Within CHGNet 0.3.0 (machine-learned potential), Co2Ni9As (P4/mmm) (-1.6% biaxial strain in the (001) plane) is found to have a strain energy per atom of 2.417 meV per atom and an average in-plane normal stress (+ tensile, − compressive) of -2.221 GPa.